We ran r2SCAN ΔSCF on r2SCAN+rVV10 geometries on a Ga atom (bonded to 3 C, and to O of the surface) of intact adsorbed GaEt3 on Si3N4(0001) (β phase, OH: 6.0 nm⁻², NH: 6.0 nm⁻²) (coverage 0.67 per nm²) (remark: its lab check passed, but had no case like this; the surface is metastable, as it has a lower form; its calibration, in a metal, may not carry over) and found that its BE(Ga 2p3/2) relative to E_vac of the surface prior to adsorption (single-line experimental calibration) is 1121.54 eV.

We ran HSE06 ΔSCF on r2SCAN+rVV10 geometries on a surface Ga atom (bonded to 3 N, and to N of the adsorbate; 0.1 Å below the adsorbate-free surface's top heavy atom; one of 2 alike) beside intact adsorbed N2H4 on bare GaN (10-10) substrate (coverage 1.01 per nm²) (remark: its lab check passed, but had no case like this; its calibration, in a metal, may not carry over) and found that its BE(Ga 2p3/2) relative to E_vac of the surface prior to adsorption (single-line experimental calibration) is 1121.97 eV.

When a surface Ga atom (bonded to 3 As, and to N of the adsorbate; 0.2 Å below the adsorbate-free surface's top heavy atom) beside intact adsorbed ZrCp(NMe2)3 on bare GaAs(110) (coverage 0.74 per nm²) is calculated with r2SCAN ΔSCF on r2SCAN+rVV10 geometries (remark: its lab check passed, but had no case like this; its calibration, in a metal, may not carry over), the BE(Ga 2p3/2) relative to E_vac of the surface prior to adsorption (single-line experimental calibration) is 1121.61 eV.

When a surface Ga atom (bonded to 3 O, and to As of the adsorbate; level with the adsorbate-free surface's top heavy atom; one of 2 alike) beside reacted AsH3 (split into AsH2 (on Ga) and H (on O)) on bare (010)-oriented β-Ga2O3 surface (coverage 0.73 per nm²) is calculated with r2SCAN ΔSCF on r2SCAN+rVV10 geometries (remark: its lab check passed, but had no case like this; the surface is metastable, as it has a lower form; its calibration, in a metal, may not carry over; other products may be lower), the BE(Ga 2p3/2) relative to E_vac of the surface prior to adsorption (single-line experimental calibration) is 1122.86 eV.

We ran HSE06 ΔSCF on r2SCAN+rVV10 geometries on a Ga atom (in CH4GaO; bonded to O and C, and to 2 O of the surface) of the adsorbed product of the step O-GaMe2* + H2O → O-GaMe(OH)* + CH4 (earlier: GaMe3 binds at O-H and loses Me as CH4) on hydroxylated rutile SnO2(110) with 4.7 terminal and 4.7 bridging OH per nm² (coverage 0.78 per nm²) (remark: its lab check passed, but had no case like this; its calibration, in a metal, may not carry over; the product may have lower forms) and found that its BE(Ga 2p3/2) relative to E_vac of the surface prior to adsorption (single-line experimental calibration) is 1122.97 eV.

We ran r2SCAN ΔSCF on r2SCAN+rVV10 geometries on a Ga atom (in C6H18ClGaSbSi2; bonded to Cl and Sb, and to 2 O of the surface) of the adsorbed product of the step O-GaCl2* + Sb(SiMe3)3 → O-GaCl(Sb(SiMe3)2)* + SiMe3Cl (earlier: GaCl3 monomer binds at O-H and loses Cl as HCl) on α-cristobalite SiO2(101) with 4.9 single silanols per nm² (coverage 0.61 per nm²) (remark: its lab check passed, but had no case like this; its calibration, in a metal, may not carry over; the product may have lower forms; less sure, as electrons probably drifted into a level that the hole pulls down) and found that its BE(Ga 2p3/2) relative to E_vac of the surface prior to adsorption (single-line experimental calibration) is 1123.46 eV.

We ran PBEsol ΔSCF on r2SCAN+rVV10 geometries on a Ga atom (bonded to 3 C, and to Ge of the surface) of intact adsorbed GaMe3 on clean Ge(100)-p(2×2) with buckled dimers (coverage 0.78 per nm²) (remark: its lab check passed, but had no case like this; its calibration, in a metal, may not carry over; at best metastable, as a reacted form is lower) and found that its BE(Ga 2p3/2) relative to E_vac of the surface prior to adsorption (single-line experimental calibration) is 1120.14 eV.